Simulation summary

At the r²SCAN+rVV10 level, a random alloy of CdxTi1−xS (x = 0.875) (space group No. 186) shows a volume per atom of 24.8 A^3/atom.
According to r²SCAN, the (110) surface of IrSn4 (space group Ccce) (ending in Sn over Sn and Ir) has a vacuum work function of 4.26 eV.
According to HSE06, the anti-Ruddlesden–Popper Ca4Bi2O (001) surface (terminated by Ca over Bi, from the bulk band edges) has a valence band maximum below the vacuum level of 4.00 eV.
At the r²SCAN level, the monoclinic Co2 N1 Zr8 (100) surface (space group No. 12) (terminated by Zr over Zr and Co) shows a vacuum work function of 3.18 eV.
At the r²SCAN level, orthorhombic Co1 Mn1 P1 (space group No. 62) shows a formation energy per atom of -0.64 eV per atom.
According to HSE06, Co interstitial migration in Al1 N1 (+1 charge state, unpaired electrons: 2) (remark: this method missed its lab check) has an E_mig (within the (0 0 1) plane) of 1.60 eV.
At the r²SCAN with HSE06 band edges level, a Ho substitutional on Ag in Cu2AgSbS4 (space group I-42m) (growth conditions most conducive to defect formation) (remark: further charges may be stable) shows an energy of formation for net charge +2 with the electron chemical potential at the VBM of 1.42 eV, an energy of formation for net charge +1 with the electron chemical potential at the VBM of 2.00 eV and an energy of formation for net charge 0 with the electron chemical potential at the VBM of 2.51 eV.
According to r²SCAN+rVV10 with HSE06 band edges, the O_As defect in monoclinic As2 B1 K3 (space group No. 15) has a no-phonon line energy for hole trapping by the defect in charge state 0 of 1.71 eV, a relaxation energy for hole capture in charge state 0 of 0.58 eV, a mean energy of the phonons coupled to hole capture by a centre of charge 0 of 35 meV, a crossing-point barrier for nonradiative multiphonon hole capture by the center in charge state 0 of 0.54 eV, an emission maximum assuming radiative hole capture by a center of charge 0 of 1.13 eV and a PL FWHM (300 K, hole capture, initial charge 0) of 0.44 eV.
According to r²SCAN, the (10-1) surface of Sr2Cu2ZrSe5 (space group C2/m) (ending in Cu over Se) has an outward displacement of the outermost Cu atoms relative to the slab centre of -0.42 Å.
According to r²SCAN+rVV10 with HSE06 band edges, the Rh_i defect in trigonal F1 Rh1 S1 (space group No. 156) (under the most favorable growth conditions for the defect) has an energy of formation for net charge -3 with the electron chemical potential at the VBM of 8.48 eV.
According to r²SCAN with HSE06 band edges, the Fe_Zn defect in tetragonal As4 Be1 Ge2 Zn1 (space group No. 82) has an unpaired electron count at charge +1 of 5, an unpaired electron count at charge 0 of 4 and an unpaired electron count at charge -1 of 3.
At the RPA+ on HSE06's orbitals level, N interstitial migration in Si (-1 charge state) (remark: HSE06's gap at that k-point is only 0.20 eV in one structure, and the RPA is unsure at small gaps; HSE06's own value at that k-point differs by 0.67 eV from that with the cell's usual sampling, so the defect's levels disperse or its state differs; The program warned of excitonic_instability) shows an activation energy for 3D migration of 0.41 eV.
According to r²SCAN+rVV10, the (10-17) surface of SrCaSeS (space group R3m) (ending in half a plane of Se over Sr, from the bulk band edges) has an electron affinity χ of 2.81 eV.
At the r²SCAN with HSE06 band edges level, the Gd_Cu defect in monoclinic Cu2GeS3 (4a position (0, 0.08, 0), optimal growth conditions for forming this defect) (remark: further charges may be stable) shows a formation energy (EF = Eg/2) of 2.76 eV.
According to r²SCAN with HSE06 band edges, interstitial S in MgS (space group R3m) (in the growth that favours it most) has a formation energy (EF = Eg/2) of 1.46 eV.
At the r²SCAN level, a neutral Ni vacancy in Zr4Ni2H9 (space group P-1) (site 2i at 0.15 0.85 0.65, Ni-rich) shows a formation energy without structural relaxation of 1.70 eV and a change in net magnetisation of 0.0 μ_B.
At the r²SCAN level, the triclinic Mn3 Pr2 S12 Sb4 (001) surface (space group No. 2) (terminated by Sb (out of SbS) over S, S, S, Sb, Pr, S, S, Mn, S, S, Pr, Sb, S, S, S, Mn, SbS and SbS, from the bulk band edges) (remark: 4f levels left out) shows a valence band maximum below the vacuum level of 4.27 eV.
At the r²SCAN level, a self-trapped hole in tetragonal MgF2 shows an E_trap of 1.42 eV, a trap level above the valence band edge of 3.57 eV, a structural distortion energy ΔE_dist of 2.15 eV and a barrier height for site-to-site hopping of 0.07 eV.
At the HSE06 level, the (Li_i–B_Ga) defect complex in Ga1 N1 (remark: shallow levels aren't counted) shows an only stable charge state of 1 e.
According to HSE06, S on C's site next to vanadium (V, which isn't a vacancy) on Si's site in 4H-SiC (space group P63mc) has an Eb (p-type limit, EF = Ev, energy cost of separating the pair) of 0.02 eV, an Eb (EF = Ev + Eg/2, energy cost of separating the pair) of 1.51 eV, an Eb (n-type limit, EF = Ec, energy cost of separating the pair) of 1.31 eV and an Eb (neutral pair from neutral constituents, energy cost of separating the pair) of 2.48 eV.
At the r²SCAN level, the orthorhombic Ag1 Ba2 Si3 (001) surface (space group No. 70) (terminated by a half layer of Ba over AgSi3) shows a surface energy γ of 0.89 J/m^2.
At the r²SCAN+rVV10 with HSE06 band edges level, the Mg_Cu defect in monoclinic Cd1 Cu2 Ge1 Se3 Te1 (space group No. 8) (remark: further charges may be stable) shows an E(+1/0) - E_VBM of 0.79 eV and a donor ionization energy (+1/0) of 0.01 eV.
According to r²SCAN, the monoclinic ordered Ta0.5Nb0.5O2 (001) surface (space group No. 12) (terminated by O over Ta) has an average surface stress (fxx + fyy)/2 (positive in tension) of 0.5 N/m.
According to r²SCAN with HSE06 band edges, N on O's site in beta-La2WO6 (space group P212121) (site 4a at 0.0 0.29 0.82) has a full width at half maximum of the emission band at 300 K for electron capture at charge 0 of 0.67 eV.
At the HSE06 level, Mn migration by the interstitial mechanism in GaP (zinc-blende, charge 0, unpaired electrons: 3) shows an activation energy for 3D migration of 0.59 eV.
At the HSE06 level, the monoclinic Lu1 O3 Y1 (21-1) surface (space group No. 5) (terminated by 3 O over 3 O and 3 O, from the bulk band edges) shows a valence band maximum below the vacuum level of 6.90 eV.
At the RPA+ on r²SCAN's orbitals level, P migration by the interstitial mechanism in BN (zinc-blende, charge +1) (remark: At the highest saddle the closed shell isn't the lowest electronic state; this method missed its lab check) shows an activation energy for 3D migration of 4.05 eV.
At the r²SCAN with HSE06 band edges level, Be on B's site in YAB (YAl3(BO3)4) (space group R32) (site 9e at 0.56 0 0.5, in the growth that favours it most) (remark: further charges may be stable) shows an energy of formation for net charge 0 with the electron chemical potential at the VBM of 2.35 eV and an energy of formation for net charge -1 with the electron chemical potential at the VBM of 4.08 eV.
At the r²SCAN+rVV10 level, VTe5 (space group Cmcm) shows an E_exfol of 17.1 meV Å⁻², an exfoliation energy per atom of 75 meV per atom, a N(EF) of the monolayer of 0.13 per eV per atom, a single-layer band overlap of 0.22 eV and a Φ_monolayer of 4.49 eV.
According to r²SCAN, Sr4Al6O12Te (space group I-43m) has an energy above the convex hull of 0.0 meV per atom, a cohesive energy Ec of 6.06 eV per atom, a mass density of 3.33 g/cm³ and a spin-orbit-corrected formation energy per atom of -3.225 eV per atom.
At the r²SCAN with HSE06 band edges level, the Li_Sr defect in orthorhombic O3 Sn1 Sr1 (space group No. 74) (remark: The perfect crystal gains by a distortion that a defect or a carrier set off in another calculation, so it is probably unstable at 0 K, and these numbers are for the undistorted form) shows an unpaired electron count at charge +2 of 1, an unpaired electron count at charge +1 of 0.00, an unpaired electron count at charge 0 of 1 and an unpaired electron count at charge -1 of 0.00.
At the r²SCAN with HSE06 band edges level, the Co_Zr defect in pyrochlore-type La2Zr2O7 (under the most favorable growth conditions for the defect) (remark: further charges may be stable) shows an energy of formation for net charge -3 with the electron chemical potential at the VBM of 11.50 eV.